Calculated properties

We ran r2SCAN+rVV10 on tetragonal IrO2(110) on cubic SrTiO3(100), fit 2 and found that its minimum distance across the interface d_min is 1.87 Å and its interface dipole potential step ΔV is 1.37 eV.
We ran r2SCAN+rVV10 on P63/mmc Ti(0001) on P63mc AlN(10-10) (remark: this method failed a lab check: work of separation) and found that its interfacial work of separation is 3.10 J/m².
We ran DFT-r2SCAN on the amorphous SiO2/HfO2 interface modified by an oxide layer of 50 at.% Ba and 50 at.% Yb on a cation basis (remark: a learned potential made the glass) and found that its change in threshold voltage is -0.922 V, its increase in total thickness (Δd) is 2.78 Å and its formation energy per cation from the crystalline oxide is -0.804 eV.
When Fm-3m Ag(111) on P-3m1 HfS2(0001) is calculated with r2SCAN+rVV10 (remark: this method failed a lab check: work of separation), the interfacial work of separation is 0.684 J/m².